- aqueous cleavage of the Si-N bond of Si(SiH3)(NH2)2-NHSiH3 (a cluster model of silicon-rich nitride) by F⁻, 3 additional explicit water molecules, 1 M etchant, associative mechanism: LC-ωPBE-D3(BJ)/SMD//B3LYP-D4 (remark: this method missed its lab check; the vibrations don't confirm a saddle) Gibbs free energy of TS3 (Si-N bond cleavage) relative to the separated reactants at 25 °C 85.4 kJ/mol
- AlN(0001), with NH2 on three in four of the top Al atoms and NH3 on the rest, after adsorbing 1.0 HF per nm², removal of one surface atom as NH3(g), 1.00 nm² cell: r²SCAN+rVV10 (remark: not checked against measurements; an upper bound; the polar slab has an unscreened field) removal energy at the easiest site found, with any ligands taken from the surface 0.36 eV
- N on O's site in amorphous In-Ga-Zn oxide (In:Ga:Zn = 3:1:1), at an O site originally bonded to In at 2.06 Å, In at 2.06 Å, In at 2.17 Å, Fermi level at the conduction band minimum, against ½N2 and ½O2: r²SCAN (remark: a learned potential made the glass; not checked against measurements, and a related check on crystals missed; one site in one model) defect formation energy E^f[X^q] for q = +1 4.71 eV, defect formation energy E^f[X^q] for q = -1 4.05 eV
- t-ZrO2 (100) slab in vacuum (P42/nmc, 8 cation layers), Miller indices referred to a 3.6 × 3.6 × 5.2 Å cell, under +1.5% biaxial strain, clean surfaces: PBEsol on r²SCAN+rVV10 geometries (remark: not checked against measurements; it may have no barrier to the lower form; only metastable) surface formation energy (mean of both faces, relative to the equally strained crystal) 1.59 J m-2, energy relative to the unstrained bulk monoclinic (P21/c) phase 576.9 meV per cation, magnitude of the vacuum-level step across the film 0.00 eV
- GaAs (No. 216), antimony on an arsenic site at an antiphase domain boundary lying on (110), after in-plane rigid-body translation from the ideal configuration, in the 0 charge state: r²SCAN (VASP) antimony Bader net charge at the nearest site to the fault plane -0.1 e, distance from Sb on the site closest to the fault plane to its nearest As neighbor 2.603 Å, off-center displacement of Sb at the site closest to the fault plane 0.02 Å, Bader charge of Sb far from the fault -0.4 e, d_min(Sb–Ga) far from the fault 2.587 Å, off-center displacement of Sb far from the fault 0.00 Å
- NH4⁺-assisted Si–O cleavage by aqueous HF2⁻ in the SiF3-OSi(OH)3 model of SiO2, explicit solvation by 3 extra waters, 1 molar etchant in preassociated form, associative channel: ωB97M-V/SMD//B3LYP-D4 (remark: this method missed its lab check) fourth transition-state free energy with respect to infinitely separated reactants (silicon–oxygen bond cleavage, 25 °C) -27.3 kJ/mol, Gibbs free energy change from the separated reactants to the product complex at 25 °C -30.5 kJ/mol
- Si2H6 on the Si/Ti-terminated C54 TiSi2(131) surface (a < b < c setting): rev-vdW-DF2 (remark: this method missed its lab check) binding energy to the surface (negative if bound) -1.72 eV, E_form using SiH4 gas and H2 gas as references -1.61 eV
- S in place of one Si atom 4.9 Å below the Ni/Si-terminated NiSi(111) surface, axes b < a < c: rev-vdW-DF2 height of S relative to the top atomic plane of the clean surface -4.96 Å, off-centre displacement of the sulfur atom 0.07 Å, r(S–nearest Ni) 2.22 Å, AIM atomic charge q_S -0.55 e, maximal displacement magnitude among host atoms 0.10 Å
- ionizing electron–Ti(NCO)4 collision in the gas phase that yields the Ti(NCO)3 cation, a neutral NCO fragment and 2 free electrons: B2GP-PLYP-D3(BJ)//ωB97X-D3(BJ) (remark: not checked against measurements) thermochemical threshold at 0 K 12.47 eV
- quartz (SiO2) (No. 154), B on the Si site neighboring N on the O site, charge -1, spin 1/2, about C1 symmetry, nucleus: O with 2 Si at 1.60 to 1.63 Å, 2.73 Å from the atom with the most spin, the lower in isotropic coupling's size of 2 such: r²SCAN on HSE06 geometries (remark: in a test radical the isotropic part was over 25% off the all-electron value) a_iso(¹⁷O) -4.20 MHz, anisotropic ¹⁷O hyperfine coupling constant b (A∥ = a + 2b) -1.24 MHz
- Ru(0001)-(2×2) with 0.25 ML of O in hcp sites, Pt atom (in C9H15Pt; bonded to 8 C) of the adsorbed product of the step Pt(MeCp)Me3 → C9H15Pt* + H* (Pt(MeCp)Me3 dissociates at a C-H bond of the ring's methyl), coverage = 0.99/nm2: r²SCAN ΔSCF on r²SCAN+rVV10 geometries (remark: not checked against measurements; the product may have lower forms; less sure for a transition metal in a compound) core-level Pt 4f7/2 binding-energy shift (relative to Pt bonded to 8 C in gaseous Pt(MeCp)Me3, after adding the adsorbate-free surface's work function) -0.36 eV, initial-state part of the Pt 4f7/2 shift (relative to Pt bonded to 8 C in gaseous Pt(MeCp)Me3, after adding the adsorbate-free surface's work function) 1.47 eV, final-state (screening) part of the Pt 4f7/2 shift (relative to Pt bonded to 8 C in gaseous Pt(MeCp)Me3, after adding the adsorbate-free surface's work function) -1.83 eV
- CuAl2 (No. 140), W on the Al site: r²SCAN + defect scattering theory (remark: not checked against measurements) average residual resistivity per at.% over crystal directions, dilute limit 17.8 μΩ cm per at.%, residual resistivity increase per at.% of defects along [100], dilute limit 19.1 μΩ cm per at.%, Δρ_0,c per at.% in the dilute limit 15.4 μΩ cm per at.%